Calculated properties

Task: estimate the GGA-PBE result for Rb2ScBr3Cl2 (Fmm2).
Answer: volumetric mass density 2.65 g/cm³, decomposition energy (negative if stable) 31 meV/atom and cohesion energy 3.48 eV per atom

Task: estimate the GGA-PBE result for wurtzite-derived Mg2PN3.
Answer: volumetric mass density 3.04 g/cm³, decomposition energy (negative if stable) -390 meV/atom and cohesion energy 4.63 eV per atom

Q: What does r²SCAN+rVV10 give for Rb2NbVBr6 (P-3m1)?
A: The volumetric mass density is 4.45 g/cm³, the decomposition energy (negative if stable) is 57 meV/atom and the cohesion energy is 3.68 eV per atom.

Task: estimate the GGA-PBE result for BaNi2(AsO4)2 (R-3).
Answer: volumetric mass density 5.05 g/cm³, decomposition energy (negative if stable) 27 meV/atom and cohesion energy 4.69 eV per atom

Task: estimate the r2SCAN meta-GGA result for Hf2SiTe2 (R-3m).
Answer: volumetric mass density 8.18 g/cm³, decomposition energy (negative if stable) 109 meV/atom, cohesion energy 5.22 eV per atom and D(EF) 0.27 per eV per atom

Task: estimate the r2SCAN meta-GGA result for LaAuZn4Si2 (P4/mmm).
Answer: volumetric mass density 7.43 g/cm³, decomposition energy (negative if stable) -19 meV/atom, cohesion energy 3.25 eV per atom and D(EF) 0.20 per eV per atom

Task: estimate the r2SCAN meta-GGA result for Co6NiPt (P-6m2).
Answer: volumetric mass density 11.10 g/cm³, decomposition energy (negative if stable) 23 meV/atom, cohesion energy 4.88 eV per atom and D(EF) 0.47 per eV per atom

Task: estimate the r²SCAN+rVV10 result for U3Os3Sb4 (I-42d).
Answer: volumetric mass density 13.23 g/cm³, decomposition energy (negative if stable) 183 meV/atom, cohesion energy 5.75 eV per atom and D(EF) 1.25 per eV per atom

Q: What does r²SCAN+rVV10 give for Rb2Pt4Pb3 (Fmmm)?
A: The volumetric mass density is 8.18 g/cm³, the cohesion energy is 3.85 eV per atom and the D(EF) is 0.42 per eV per atom.

Task: estimate the r²SCAN+U result for Li3Ni2F9 (P1).
Answer: volumetric mass density 3.72 g/cm³ and decomposition energy (negative if stable) 57 meV/atom

Q: What does GGA-PBE give for Na2PtO2 (Immm)?
A: The volumetric mass density is 6.58 g/cm³ and the cohesion energy is 3.82 eV per atom.

Task: estimate the GGA-PBE result for KTaN2 (Pna21).
Answer: volumetric mass density 5.41 g/cm³ and cohesion energy 5.82 eV per atom

Q: What does r2SCAN meta-GGA give for SrBi2O6 (P-31m)?
A: The volumetric mass density is 6.92 g/cm³, the decomposition energy (negative if stable) is 21 meV/atom and the cohesion energy is 4.09 eV per atom.

Task: estimate the r²SCAN+rVV10 result for MgPtTe2Br2 (P-3m1).
Answer: volumetric mass density 6.46 g/cm³, decomposition energy (negative if stable) 25 meV/atom, cohesion energy 3.69 eV per atom and D(EF) 0.15 per eV per atom

Q: What does r2SCAN meta-GGA give for La2YGe6 (Amm2)?
A: The volumetric mass density is 6.37 g/cm³, the decomposition energy (negative if stable) is 75 meV/atom, the cohesion energy is 4.58 eV per atom and the D(EF) is 0.38 per eV per atom.

Task: estimate the r²SCAN+rVV10 result for FeSc4I4 (Ibam).
Answer: volumetric mass density 4.33 g/cm³, decomposition energy (negative if stable) -38 meV/atom and cohesion energy 4.03 eV per atom

Q: What does GGA-PBE give for PdCl2 (P4/mmm)?
A: The volumetric mass density is 2.91 g/cm³, the decomposition energy (negative if stable) is 85 meV/atom and the cohesion energy is 2.65 eV per atom.
Experiment gives PdCl2 (orthorhombic, Pnnm) a density of 4 g/cm³ (291 K). Experiment gives PdCl2 (phase not stated) a cohesive energy of 2.83 eV per atom (heats of formation).

Task: estimate the r²SCAN+rVV10 result for MgMn2Ga2Si (P4mm).
Answer: volumetric mass density 5.27 g/cm³, decomposition energy (negative if stable) 149 meV/atom, cohesion energy 3.40 eV per atom and D(EF) 0.37 per eV per atom

Q: What does GGA-PBE give for Dy2O2BrCl (P4/nmm)?
A: The volumetric mass density is 6.44 g/cm³ and the decomposition energy (negative if stable) is 22 meV/atom.

Task: estimate the r²SCAN+U+rVV10 result for monoclinic LiMnO2 (C2/m).
Answer: volumetric mass density 4.28 g/cm³ and decomposition energy (negative if stable) 13 meV/atom
In the lab, LiMnO2 (orthorhombic, Pmmn) shows a density of 4.2 g/cm³.

Task: estimate the r²SCAN+rVV10 result for K4CoNiP4 (C2/m).
Answer: volumetric mass density 2.77 g/cm³ and cohesion energy 3.29 eV per atom

Task: estimate the rev-vdW-DF2 result for CaBi2Se4 (R-3m).
Answer: volumetric mass density 6.49 g/cm³ and decomposition energy (negative if stable) 19 meV/atom

Task: estimate the r2SCAN meta-GGA result for ZrVB4 (Cmmm).
Answer: volumetric mass density 5.54 g/cm³, decomposition energy (negative if stable) 85 meV/atom, cohesion energy 6.69 eV per atom and D(EF) 0.24 per eV per atom

Task: estimate the r²SCAN+U result for NaV2F6 (P312).
Answer: volumetric mass density 3.71 g/cm³ and decomposition energy (negative if stable) 30 meV/atom